DFT results

DFT-r2SCAN gives Sr2LaTaO6 (P21/c) a mass density of 6.52 g/cm^3, a decomposition energy (negative if stable) of 0 meV atom⁻¹ and a crystal binding energy relative to isolated atoms of 6.62 eV atom⁻¹.

DFT-HSE06 gives orthorhombic TlV2S4 (Imm2, No. 44) a calculated minimum vertical gap between the valence and conduction bands of 1.12 eV.

DFT-HSE06 gives tetragonal CrGeO4 (I41md, No. 109) a HSE06 band gap of 1.10 eV.

TASK predicts that orthorhombic strontium stannate (Pnma, No. 62) has a TASK-calculated energy separation between the lowest direct gap and the fundamental gap of 0.04 eV.